Calculated properties

Compound  Symmetry  Functional  Remark  ΔE_f [eV per atom]  experiment
InTi2C  R-3m  PET-OMat-S (machine-learned potential)  -  -0.70  -
GaSe  F-43m  DFT-r2SCAN  -  -0.20  GaSe (phase not stated): formation enthalpy -145 kJ/mol (single crystal, 298.15 K, combustion and synthesis calorimetry)
Co8Rh3  C2/m  DFT-r2SCAN  doubtful: it includes the strain energy of another functional's geometry  0.01  -
SrMg4Ge3  P4/mmm  PBEsol+D3(BJ)  doubtful: it includes the strain energy of another functional's geometry  -0.43  -
FeB-type HfSi  -  MS-PBEl  -  -0.77  formation enthalpy -34 kcal/mol, or -0.737 eV/atom (298 K, listed as formation energy)
Ba3Sb2Si2  Immm  DFT-PBEsol  -  -0.61  -
NbRuIrCu  Pmmm  optB88-vdW  -  -0.21  -
ordered Mg0.5Hg0.5S0.75Se0.25  C2/m  SevenNet-0 (machine-learned potential)  -  -0.68  -
Li6Si  R-3m  DFT-HSE06  -  -0.16  -
Rb2CuCl3  I4/mmm  DFT-PBEsol  -  -1.28  -
Y2Fe2O5  P42/m  DFT-r2SCAN  doubtful  -2.63  -
KTaN2  Fd-3m  mBEEF  -  -0.99  -
Y5AuIn4  P4/mmm  BLYP  doubtful: it includes the strain energy of another functional's geometry  -0.52  -
ordered Ni5Al0.5Ga0.5As  I4/mmm  DFT-HSE06  -  -0.38  -
K2ZnSnSe4  I-42m  MS-PBEl  -  -0.84  -
Sc2MnCdC  P4/mmm  DFT-PBEsol  not the ground state; doubtful  -0.39  -
SrHfFe4Ge4  C2/m  DFT (LDA)  doubtful: it includes the strain energy of another functional's geometry  -0.33  -
HfRhP  Pnma  DFT-PBEsol  -  -1.32  -
Hf3Cu2AgS8  R-3m  MS-B86bl  doubtful: it includes the strain energy of another functional's geometry  -0.95  -
TaTi3Si2  Fmm2  DFT (LDA)  doubtful: it includes the strain energy of another functional's geometry  -0.70  -
InGaAl4Sb4As2  Cm  DFT-HSE06  -  -0.33  -
ScLiO2  P6_3/mmc  AM05  -  -2.91  -
ordered SrZr0.5Hf0.5O3  P2_1/c  DFT-PBEsol  -  -3.41  -
PdCuSb4  P4/mmm  SevenNet-l3i5 (machine-learned potential)  -  -0.07  -